Calculated properties

formula & case & functional & remark & result \\
\hline
polar o-phase (Pca21) Hf₀.₅Zr₀.₅O₂ (100) film with 6 layers of metal ions and vacuum on both sides & polar axis c, Hf and Zr in alternate planes, 1×2 cell, bare, doped with 1 Y for Hf and 1 interstitial H per 51 Å² cell, dopants in the outermost cation layer at the face with the lower vacuum level before doping & r2SCAN+rVV10 & not checked against measurements; the doped film is only metastable & average change in bond vectors upon doping, cation layer 1 counted from the side whose vacuum level is higher before doping 0.00 Å; average change in bond vectors upon doping, cation layer 2 counted from the side whose vacuum level is higher before doping 0.00 Å; average change in bond vectors upon doping, cation layer 3 counted from the side whose vacuum level is higher before doping 0.00 Å; average change in bond vectors upon doping, cation layer 4 counted from the side whose vacuum level is higher before doping 0.02 Å; average change in bond vectors upon doping, cation layer 5 counted from the side whose vacuum level is higher before doping 0.08 Å; average change in bond vectors upon doping, cation layer 6 counted from the side whose vacuum level is higher before doping 0.18 Å \\
free-standing (101)-oriented anatase TiO₂ film (I41/amd, 6 cation layers thick) & 1 Sr_Ti and 1 V_O in a bare 2×1 cell of 39 Å², dopants in the first subsurface cation layer & r2SCAN+rVV10 & not checked against measurements & average bond-vector distortion on doping, cation layer 1 counted from the dopant side 1.08 Å; average bond-vector distortion on doping, cation layer 2 counted from the dopant side 0.73 Å; average bond-vector distortion on doping, cation layer 3 counted from the dopant side 0.06 Å; average bond-vector distortion on doping, cation layer 4 counted from the dopant side 0.01 Å; average bond-vector distortion on doping, cation layer 5 counted from the dopant side 0.01 Å; average bond-vector distortion on doping, cation layer 6 counted from the dopant side 0.00 Å \\
a free-standing (001) film of 6 cation layers cut from polar orthorhombic (Pca21) Hf0.5Zr0.5O2 & polar axis c, Hf and Zr in alternate planes, 1×2 cell, with 2 × (OH⁻ added on the positive face and H⁺ added on the negative face), doped with 1 Ce for Hf per 53 Å² cell, dopants in the outermost cation layer at the polarization's positive face & r2SCAN+rVV10 & not checked against measurements & average change in bond vectors upon doping, cation layer 1 counted from the polarization-positive face 0.16 Å; average change in bond vectors upon doping, cation layer 2 counted from the polarization-positive face 0.08 Å; average change in bond vectors upon doping, cation layer 3 counted from the polarization-positive face 0.03 Å; average change in bond vectors upon doping, cation layer 4 counted from the polarization-positive face 0.01 Å; average change in bond vectors upon doping, cation layer 5 counted from the polarization-positive face 0.00 Å; average change in bond vectors upon doping, cation layer 6 counted from the polarization-positive face 0.00 Å \\
polar o-phase (Pca21) HfO₂ (111) film with 6 layers of metal ions and vacuum on both sides & polar c axis, 1×2 cell, 2 OH⁻ on the P+ face and 2 H⁺ on the P− face, 2 Al_Hf + 1 V_O per 90 Å² cell, Al in the outermost cation layer of the P+ face & r2SCAN+rVV10 & not checked against measurements; includes a lasting rearrangement of the host & average change in bond vectors upon doping, cation layer 1 counted from the polarization-positive face 0.56 Å; average change in bond vectors upon doping, cation layer 2 counted from the polarization-positive face 0.18 Å; average change in bond vectors upon doping, cation layer 3 counted from the polarization-positive face 0.05 Å; average change in bond vectors upon doping, cation layer 4 counted from the polarization-positive face 0.01 Å; average change in bond vectors upon doping, cation layer 5 counted from the polarization-positive face 0.00 Å; average change in bond vectors upon doping, cation layer 6 counted from the polarization-positive face 0.00 Å \\
free-standing (101)-oriented anatase TiO₂ film (I41/amd, 6 cation layers thick) & 2×1 surface cell, unpassivated surfaces, 2 N_O and 1 V_O per 39 Å² supercell, dopants in the next-to-outermost cation layer & r2SCAN+rVV10 & not checked against measurements & average bond-vector distortion on doping, cation layer 1 counted from the dopant side 0.08 Å; average bond-vector distortion on doping, cation layer 2 counted from the dopant side 0.52 Å; average bond-vector distortion on doping, cation layer 3 counted from the dopant side 0.07 Å; average bond-vector distortion on doping, cation layer 4 counted from the dopant side 0.02 Å; average bond-vector distortion on doping, cation layer 5 counted from the dopant side 0.01 Å; average bond-vector distortion on doping, cation layer 6 counted from the dopant side 0.01 Å \\
free-standing (101)-oriented anatase TiO₂ film (I41/amd, 6 cation layers thick) & 2×1 cell, bare, 2 Sc and 1 V_O per 39 Å² cell with Sc substituted for Ti, dopants in the middle layers & r2SCAN+rVV10 & not checked against measurements & average bond-vector distortion on doping, cation layer 1 from the surface, two-face average 0.04 Å; average bond-vector distortion on doping, cation layer 2 from the surface, two-face average 0.17 Å; average bond-vector distortion on doping, cation layer 3 from the surface, two-face average 0.37 Å \\
vacuum-separated Hf₀.₅Zr₀.₅O₂ (001) slab containing 6 cation layers and constructed from the monoclinic structure (space group P21/c) & Hf and Zr planes in alternation, 2×1 cell, bare slab, 2 Sc substituted for Hf and 1 O vacancy per 53 Å² cell, dopants at mid-thickness & r2SCAN+rVV10 & not checked against measurements & average change in bond vectors upon doping, cation layer 1 counted from the side whose vacuum level is higher before doping 0.25 Å; average change in bond vectors upon doping, cation layer 2 counted from the side whose vacuum level is higher before doping 0.31 Å; average change in bond vectors upon doping, cation layer 3 counted from the side whose vacuum level is higher before doping 0.40 Å; average change in bond vectors upon doping, cation layer 4 counted from the side whose vacuum level is higher before doping 0.23 Å; average change in bond vectors upon doping, cation layer 5 counted from the side whose vacuum level is higher before doping 0.07 Å; average change in bond vectors upon doping, cation layer 6 counted from the side whose vacuum level is higher before doping 0.03 Å \\